| crystal | space group | functional | result |
|---|---|---|---|
| CsErHgSe₃ | Cmcm | HSEsol | high-frequency relative permittivity 5.50; lowest Γ-point optical vibrational wavenumber 33 cm^-1; highest zone-centre phonon wavenumber with the longitudinal-optical (LO) correction 211 cm^-1 |
| ilmenite NaSbO₃ | - | optB86b-vdW | magnetic moment 0.0 Bohr magnetons per atom |